Simulation summary

Within DFT-PBEsol, tetragonal CeLaSb2Te2 (space group P4mm) ([100] axis strained uniaxially by -0.5%) is found to have a net spin moment of 0.10 μB/atom.

monoclinic CrMoO6 (space group P2_1/m) was studied in DFT-r2SCAN, where its conduction-band effective mass equals 1.77 m₀.

Within PBE+D3(BJ), HfSnS3Se (space group Cm) (-2% biaxial strain in the (001) plane) is found to have a distance from sulfur to the furthest atom in its first coordination sphere of 2.680 Å and an ε_zz (z normal to the (001) plane) of 1.199 %.

orthorhombic NbWS4 (space group Cmmm) was studied in DFT-r2SCAN, where its density of states N(E) averaged over approximately E_F ± 0.2 eV equals 0.590 states/eV per atom.

Within HSEsol, a two-dimensional structure of NaSbSeTe (uniaxially strained by +1.2% along a shortest lattice vector) is found to have a computed bandgap of 0.50 eV.

In4PAsSb2 (space group P3m1) was studied in DFT-PBEsol, where its lowest Γ-point phonon frequency excluding acoustic modes (imaginary reported as negative) equals 27.56 cm-1.

rhombohedral CdCl2 (space group R-3m) (+0.75% biaxial strain parallel to (0001)) was studied in r2SCAN+D3(BJ), where its lowest Γ-point phonon frequency excluding acoustic modes (imaginary reported as negative) equals 137.2 cm-1.

In experiments on CdAl2O4 (cubic), the formation enthalpy is -1916.9 kJ/mol (298 K). Within DFT-PBEsol, rhombohedral CdAl2O4 (space group R3m) is found to have a formation energy per atom of -2.48 eV/atom.